Computed values

* Zn3HgSe2STe (Pm): HLE17 calculated bandgap energy 1.02 eV
* PtRuCuAl3 (Pmm2): DFT-PBEsol DOS within ~0.2 eV of E_F 0.581 states/eV per atom, arithmetic mean of the Voigt and Reuss shear moduli 39.62 GPa, E_VRH 108.8 GPa, Drude plasma energy ħω_p averaged over directions 4.192 eV, ρ × λ (directional average) 13.54 10⁻¹⁶ Ω m², Hill-averaged Poisson ratio 0.373
* Ta2NbRe (Fm-3m): rMS-RPBEl DOS within ~0.2 eV of E_F 0.729 states/eV per atom, average Fermi velocity 6.464 10⁵ m/s
* Sr2AsCl (R-3m), +2% biaxial strain in the (0001) plane: DFT (LDA) (remark: doubtful) direction-averaged optical dielectric constant 6.462, zero-frequency electronic refractive index (directional average) 2.542
* Ba2N2H (C2/c), +2% (001) biaxial strain: vdW-DF2 DOS within ~0.2 eV of E_F 0.487 states/eV per atom, strain energy per atom 2.221 meV/atom, average in-plane stress (σ_xx + σ_yy)/2 (tensile > 0) 0.664 GPa
* ZnLa2 (P4/mmm): DFT-PBEsol ΔH_f -0.18 eV/atom
* KAgF2 (P63/mmc): DFT-HSE06 calculated minimum direct energy gap 4.064 eV
* In2Al5As4Sb3 (R3m): DFT-HSE06 calculated minimum direct energy gap 0.352 eV, hole effective mass (harmonic mean over directions) 0.199 m₀